DFT-HSE06 run on BaCa2Br6 (barium calcium bromide) in #162 finished: calculated band gap = 5.90 eV
DFT-HSE06 run on L10 NbIr, (101) facet, 11.4 Å thick finished: calculated band gap = 0.00 eV [experiment: bulk NbIr (phase not stated): band gap = 0 eV (a metal, no gap)]
DFT-HSE06 run on intermetallic MnAl3 in #69 finished: calculated band gap = 0.00 eV [experiment: MnAl3 (phase not stated): band gap = 0 eV (metallic, no gap)]
DFT-HSE06 run on intermetallic TaNbNi in #70, (100) facet, 6.3 Å thick finished: calculated band gap = 0.00 eV
DFT-PBEsol run on Y3Pb2Si2 (yttrium lead silicide) in #2 finished: calculated band gap = 0.00 eV
DFT-r2SCAN run on ordered Zr6IrTe1.5Se0.5 in #174 finished: calculated band gap = 0.00 eV
DFT-HSE06 run on InAl2Sb3 (indium aluminum antimonide) in #9, (010) facet, 13.3 Å thick finished: calculated band gap = 1.28 eV
rev-vdW-DF2 run on FeCoPBr in Pmm2, sheet, 2 layers finished: calculated band gap = 0.00 eV
HSE12 run on Bi5SbSe3Te6 in Cm, sheet, 2 layers finished: calculated band gap = 1.00 eV
DFT-r2SCAN run on TiTaWAl, (110) film, about 12 Å thick, with Ag for the outermost Al finished: calculated band gap = 0.00 eV
DFT-PBEsol run on intermetallic FeRhPd in #129, (110) facet, 3.8 Å thick finished: calculated band gap = 0.00 eV
vdW-DF-cx run on Cu2SiS2Se in #44, (010) facet, 11.0 Å thick finished: calculated band gap = 0.55 eV
PBEsol+D3(BJ) run on Sr3Bi2 (tristrontium dibismuthide) in #167, (10-11) facet, 10.4 Å thick finished: calculated band gap = 0.57 eV
DFT-r2SCAN run on YScMn2CSi2 in #8, (010) facet, 5.5 Å thick finished: calculated band gap = 0.00 eV
DFT-HSE06 run on Ir4Al, (100) film, about 9 Å thick ({310} on the underlying cubic axes), with Pt for the outermost Ir finished: calculated band gap = 0.00 eV
DFT-HSE06 run on BaO (barium monoxide), (10-10)-oriented film, ≈8 Å thick, Ba → Ca substitution at the outermost Ba sites finished: calculated band gap = 2.75 eV
HSE12s run on GaI2 (gallium(II) iodide) in #5, (100) facet, 20.6 Å thick finished: calculated band gap = 3.38 eV
DFT-HSE06 run on Li2PbO3 (lithium metaplumbate), (010)-oriented film, roughly 14 angstroms thick finished: calculated band gap = 2.50 eV
DFT-PBEsol run on Tl2ReCl2Br4 in #12, (001) facet, 11.8 Å thick (remark: not the ground state) finished: calculated band gap = 0.46 eV
DFT-HSE06 run on Ca5MgS6 (calcium magnesium sulfide) in #12 finished: calculated band gap = 3.56 eV
HSE06+D3 run on ordered In0.5Ga0.5Se0.5Te0.5 in #156, 2D sheet, 3 monolayers finished: calculated band gap = 0.70 eV
HSE06+D3 run on Ca2In2S5 (calcium indium sulfide) in #164 finished: calculated band gap = 1.71 eV
DFT-PBEsol run on intermetallic CoAgAl2 in #119, (100) facet, 11.0 Å thick finished: calculated band gap = 0.00 eV
MS2 run on GaAl2As3 in P3m1, (11-20) surface, 8.0 Å film finished: calculated band gap = 1.38 eV
MS1 run on Sc2MoSi2 (scandium molybdenum silicide) in #127, (100) facet, 13.3 Å thick finished: calculated band gap = 0.00 eV
rev-vdW-DF2 run on intermetallic BaPt2Al2 in #129 finished: calculated band gap = 0.00 eV
DFT-HSE06 run on AuBiAs in P213, (001) surface, 6.6 Å film finished: calculated band gap = 0.35 eV
SG4 run on Cd2HgSTe2 in #119 finished: calculated band gap = 0.00 eV
DFT-r2SCAN run on TiNi4P2 in P42/mnm, (001) surface, 8.8 Å film finished: calculated band gap = 0.00 eV
SCAN run on YH2Cl in #191, (11-20) facet, 15.2 Å thick finished: calculated band gap = 1.39 eV
DFT-r2SCAN run on intermetallic WPt5 in #65, (100) facet, 3.9 Å thick finished: calculated band gap = 0.00 eV
DFT-HSE06 run on HfZrCoAs (hafnium zirconium cobalt arsenide) in #11, (100) facet, 9.9 Å thick finished: calculated band gap = 0.00 eV